Crystal & Case & Theory & Remark & Singlet energy relative to the triplet (without ZPE) [eV] \\
\hline
gaseous NiCl2(NMe3) & name: dichloro(trimethylamine)nickel & PBE0-D3(BJ)//ωB97X-D3(BJ) & the singlet is spin-contaminated, so the true gap is probably about twice this & 0.45 \\
gaseous MoOCl(NMe2) & name: chloro(dimethylamido)oxomolybdenum & r2SCAN-D4//ωB97X-D3(BJ) & the singlet is spin-contaminated, so the true gap may differ much; a ground state's spin is unsure & 0.06 \\
gaseous TiMe⁻ & triplet, anion of: methyltitanium & ωB97M-V//ωB97X-D3(BJ) & the singlet is spin-contaminated, so the true gap is probably about twice this & 0.42 \\
gaseous RuF2(CO) & name: carbonyldifluororuthenium & r2SCAN-D4//ωB97X-D3(BJ) & the singlet is spin-contaminated, so the true gap may differ much & 0.17 \\
gaseous TiH⁺ & triplet, cation of: titanium monohydride & ωB97M-V//ωB97X-D3(BJ) & the singlet is spin-contaminated, so the true gap is probably about twice this & 0.48 \\
gaseous SeOCl⁻ & triplet, anion of: chlorooxoselenium & B2GP-PLYP-D3(BJ)//ωB97X-D3(BJ) & a ground state's spin is unsure & 0.09 \\
gaseous ZrH2Cl⁻ & triplet, anion of: chlorodihydridozirconium & B2GP-PLYP-D3(BJ)//ωB97X-D3(BJ) & the singlet is spin-contaminated, so the true gap may differ much; a ground state's spin is unsure & 0.07 \\
gaseous TiF2(NMe2)⁻ & triplet, anion of: (dimethylamido)difluorotitanium & r2SCAN-D4//ωB97X-D3(BJ) & a ground state's spin is unsure & 0.08 \\